cubic SrMoO3 (space group Pm-3m), (210) surface, ending in half a plane of SrO over MoO2
functional: DFT (r2SCAN)
electron work function: 2.78 eV

LuAgSn (space group P-62m), (10-10) surface, ending in half a plane of LuAgSn over Ag
functional: DFT (r2SCAN)
electron work function: 3.89 eV

Ru2EuGe2 (space group #139), (101)-oriented surface, top layer Eu, then Ru
functional: DFT (r2SCAN)
electron work function: 2.69 eV

Ta6S (space group P-1), (001) surface, ending in TaS over Ta
functional: DFT (r2SCAN)
electron work function: 4.10 eV

Ga2CaSrN2 (space group #99), (100)-oriented surface, top layer a half-occupied layer of SrGaN, then CaGaN
functional: DFT (r2SCAN)
electron work function: 2.67 eV

CuIr2Ba (space group #160), (10-11)-oriented surface, top layer a half-occupied layer of Cu, then Ba
functional: DFT (r2SCAN)
electron work function: 2.78 eV

copper manganese arsenide (space group #62), (100)-oriented surface, top layer Mn, then Cu
functional: DFT (r2SCAN)
electron work function: 3.22 eV

Fe2La2O7 (space group #227), (111)-oriented surface, top layer 3 O, then O and La3Fe
functional: DFT (r2SCAN)
electron work function: 5.46 eV